triclinic Ga$_7$Al$_7$O$_{12}$F$_2$ (space group P$\bar{1}$, triclinic), middle dopant–dopant configuration by r2SCAN+SOC → N(E) within ~0.4 eV of E$_F$ 0.091 states/eV per atom
orthorhombic NbMo$_3$ (space group Immm, orthorhombic) by r2SCAN → N(E) within ~0.4 eV of E$_F$ 0.498 states/eV per atom, modulus of rigidity (Hill average) 108.9 GPa, Young's modulus (Voigt–Reuss–Hill average) 285.2 GPa, ν$_{VRH}$ 0.309, polycrystalline longitudinal sound velocity 6.344 km/s, shear sound speed (polycrystalline) 3.333 km/s
monoclinic In$_4$Al$_2$N$_5$As (space group Cm, monoclinic), neutral nitrogen-site vacancy (next to 4 In), 36 atoms/cell by PBEsol → N(E) within ~0.4 eV of E$_F$ 0.162 states/eV per atom
Nb$_2$TiSe$_6$, chlorine replacing selenium (next to 1 Nb and 2 Ti) in a sheet, substitution level 1/18 by HSE06 → N(E) within ~0.4 eV of E$_F$ 0.232 states/eV per atom